N2H4* → NH2NH* + H* on Ru(0001) precovered with 5.9 O/nm², slab cell with a surface area of 1.02 nm²
functional: rev-vdW-DF2
remark: this method missed its lab check on clean surfaces' barriers; any barrier to entering the layer is left out
energy of the transition state relative to the gas-phase reactant: -0.79 eV

N_O + H near the a-Al2O3/bixbyite-In2O3(001) interface, located in bixbyite-type In2O3 at a distance of 2.5 Å from interface 1
functional: HISS
remark: one site in one model; includes a wider rearrangement of the stack; an unsure charge correction; the passivant doesn't stay bonded at the defect; its depth differs with its charge; not checked against measurements
binding energy (positive if bound) relative to a free H atom (charge +5 before and after): 4.64 eV
binding energy (positive if bound) relative to a free H atom (charge +4 before and after): 3.18 eV
binding energy (positive if bound) relative to a free H atom (Fermi level at the VBM of bixbyite In2O3): 6.33 eV
binding energy (positive if bound) relative to a free H atom (Fermi level at mid-gap of bixbyite In2O3): 4.14 eV

In-Zn-O in the amorphous phase (In:Zn at. ratio 1:3), O atom (bonded to 4 Zn; 3.87 Å from the defect) at interstitial H (charge +1; as a hydroxyl; nearest metals Zn at 2.4 Å, Zn at 2.4 Å, Zn at 2.6 Å, In at 2.6 Å and In at 2.9 Å)
functional: LAK on r2SCAN geometries
remark: such values missed their lab check; a learned potential made the glass; the sign means little, as η is near 1
quadrupole coupling C_Q of ¹⁷O: 2.47 MHz

bixbyite In2O3 (Ia-3, no. 206), vacancy–Ti complex (V(In)–Ti(In)), charge -2, on the In site with 6 O at 2.18 Å and the In site with 6 O at 2.13 to 2.23 Å, atom: O with 3 In at 2.04 to 2.13 Å, 2.5 Å from the defect
functional: r²SCAN
Bader charge of O (ground state): -1.25 e
change in the Bader charge of O (from the perfect crystal): 0.04 e

a 5-atom W cluster on α-cristobalite SiO2(101) with 2.4 OSiMe3 and 2.4 OH per nm², lowest form found, unreacted with the surface
functional: r2SCAN+rVV10
remark: this method missed its lab check; may include a change of the surface itself; an atom lies within the surface; rests on an intact structure that is metastable against reacting with the surface; a lower structure may have been missed
binding energy per atom against isolated adatoms (positive if bound): 3.82 eV
energy to detach one atom as an isolated adatom: 5.61 eV
energy per atom relative to the bulk metal: 4.01 eV
binding energy per atom against free atoms (positive if bound): 4.35 eV
energy to split into adsorbed clusters of 3 and 2 atoms: 6.58 eV

pristine fcc Cu, smallest cell, too small to slip, elongated along the normal to (321) at 0 K without lateral cell relaxation or shear, tensile stress counted positive
functional: RPBE
normal stress (at 30% strain): 16.8 GPa
normal stress (at 33% strain): 16.5 GPa
normal stress (at 36% strain): 16.1 GPa

CH3CH2CH2CH3 on the θ-CuAl2(101) surface terminated by Al and Cu
functional: rev-vdW-DF2
remark: this method missed its lab check on binding energies
harmonic free energy of adsorption at 10 Pa (200 °C): 0.76 eV
harmonic free energy of adsorption at 10 Pa (300 °C): 0.98 eV
harmonic free energy of adsorption at 10 Pa (400 °C): 1.19 eV

monolayer AlGaSe2Te in the α-In2Se3 structure (bottom to top: Se-Al-Te-Ga-Se), top-tetrahedral reversed form strained to the lattice of the bottom-tetrahedral polar form
functional: r2SCAN+rVV10
remark: not checked against measurements; the polar form is unstable
Al-Se distance (Al with 6 neighbors): 2.52 Å
Al-Te distance (Al with 6 neighbors): 2.82 Å
Ga-Se distance (Ga with 4 neighbors): 2.49 Å
Ga-Te distance (Ga with 4 neighbors): 2.53 Å